Calculated properties

| Compound | Symmetry | Case | Theory | Remark | Result | measured |
|---|---|---|---|---|---|---|
| MoAl | Fd-3m | - | PBEsol | doubtful: two programs disagree under PBEsol | electron-phonon coupling constant λ 0.215 | - |
| Ca6Bi3IBr2 | C2/m | - | HSE06 | - | formation energy -1.4 eV/atom | - |
| hexagonal CrSi2 | - | -3% biaxial strain in the (0001) plane | MGGAC | - | calculated band gap 0.7 eV | unstrained CrSi2 (C40, P6222): band gap 0.35 eV (single crystal) |
| RuSbAs | Pmn2_1 | on the lattice of NiSbAs | HSE12 | - | calculated band gap 0.0 eV | - |